| Compound | System | Functional | Remark | Result |
|---|---|---|---|---|
| Al-site Si at the coincidence interface of Al₃Sc(111) on O-terminated α-quartz SiO₂(0001) | one solute atom per 0.87 nm², matched at 3:4 surface cells, rotated by 30°, SiO2 strained by 1.7% and 1.7% | PBEsol | the same calculation in r2SCAN missed its lab check; an idealized interface, with no sites tried inside the SiO2; the partner has distorted; a lower structure may exist; the conductor would break within itself first; the fracture surfaces are metastable; the bare oxygen-rich face may have a lower form | Rice-Wang change in the work of separation per solute atom (negative if embrittling) (solute on the Al3Sc fracture surface) -0.11 eV |
| chlorine–zirconium neutral-atom pair in isolation | lowest electronic state found, classical scattering by the repulsive part of the potential, by centre-of-mass energy | scalar-relativistic MP2 | not checked against measurements; less sure, as one determinant describes the pair poorly | momentum-transfer cross section (at 100 eV) 4.07 Å²; momentum-transfer cross section (at 300 eV) 2.45 Å²; momentum-transfer cross section (at 1000 eV) 1.20 Å²; momentum-transfer cross section (at 3000 eV) 0.575 Å² |